formula  symmetry  system  functional  remark  result
Cd$_3$S$_2$Te  No. 164  -  GGA-PBE  -  lattice constant a 4.008 Å; lattice constant c 10.04 Å; density 6.286 g/cm³; mean distance to the nearest neighbour 2.814 Å; shortest distance between two atoms 2.769 Å
Ge$_7$SiSn$_4$  No. 156  neutral missing tin atom (site 3 of 4), 36-atom cell, μ$_i$ = μ$_i$(pure element)  MS2  doubtful: it includes the strain energy of another functional's geometry  formation energy 2.39 eV